Simulation summary

[transition-state theory on optB88-vdW//r²SCAN+rVV10] methylated amorphous SiO2 with 2.8 × 10¹⁴ Si-CH3/cm² and 1.4 × 10¹⁴ OH/cm² (SiOCH model), reaction O-H* + Zr(NMe2)4 → O-Zr(NMe2)3* + HNMe2 (Zr(NMe2)4 = tetrakis(dimethylamido)zirconium), 1.45 nm² cell, gas at 10 Pa (remark: r2SCAN+rVV10 missed its lab check on sticking probabilities; an upper limit; no saddle was found; one patch of a glass that a learned potential made; the slab may have a lower form): log10 of the net rate per site in s⁻¹ at 150 °C, ignoring competing reactions = 4.2, log10 of the net rate per site in s⁻¹ at 250 °C, ignoring competing reactions = 4.1, log10 of the net rate per site in s⁻¹ at 350 °C, ignoring competing reactions = 4.1, log10 of the net rate per site in s⁻¹ at 450 °C, ignoring competing reactions = 4.1
[transition-state theory on r²SCAN+rVV10] a-Al2O3 slab with 7.2 surface OH per nm², reaction [C6H6N]* + MoOCl4 → Cl* + [C6H6N]MoOCl3 at a full inhibitor layer of aniline (bound by aniline + OH* → C6H6N* + H2O; 4.5 per nm²), 1.11 nm² cell, gas at 10 Pa (remark: not checked against measurements; a higher saddle may lie on the way; from a constrained structure, not a true saddle; in the adsorbed product the ligand only bridges to the surface; one patch of a glass that a learned potential made; the adsorbed precursor is ionized, so this holds only at about one per cell; the constraint may raise the top; the slab has a lower form; with estimated vibrations): log10 of the net rate per site in s⁻¹ at 250 °C, ignoring competing reactions = -26.2, log10 of the net rate per site in s⁻¹ at 400 °C, ignoring competing reactions = -20.5, log10 of the net rate per site in s⁻¹ at 550 °C, ignoring competing reactions = -16.8
[transition-state theory on rev-vdW-DF2//r²SCAN+rVV10] pristine TiN(100), reaction Ru(EtCp)2 → C14H17Ru* + H* (by C-H scission, on the surface's metal atoms; Ru(EtCp)2 = bis(ethylcyclopentadienyl)ruthenium) at a full inhibitor layer of benzotriazole (bound by benzotriazole → C6H4N3* + ½ H2; 5.0 per nm²), less one molecule per cell,, 1.78 nm² cell, gas at 10 Pa (remark: not checked against measurements; from a constrained structure, not a true saddle; the final products' energy is unknown; with estimated vibrations): log10 of the net rate per site in s⁻¹ at 150 °C, ignoring competing reactions = -38.9, log10 of the net rate per site in s⁻¹ at 250 °C, ignoring competing reactions = -31.7, log10 of the net rate per site in s⁻¹ at 350 °C, ignoring competing reactions = -26.7
[transition-state theory on optB88-vdW//r²SCAN+rVV10] a-HfO2 slab with 6.7 surface OH per nm², reaction O-H* + PCl3 → O-PCl2* + HCl, 1.19 nm² cell, gas at 10 Pa (remark: r2SCAN+rVV10 missed its lab check on sticking probabilities; one patch of a glass that a learned potential made; other bonds change too; the adsorbed product is no minimum; with estimated vibrations): log10 of the net rate per site in s⁻¹ at 150 °C, ignoring competing reactions = 1.9, log10 of the net rate per site in s⁻¹ at 250 °C, ignoring competing reactions = 1.3, log10 of the net rate per site in s⁻¹ at 350 °C, ignoring competing reactions = 0.9, log10 of the net rate per site in s⁻¹ at 450 °C, ignoring competing reactions = 0.6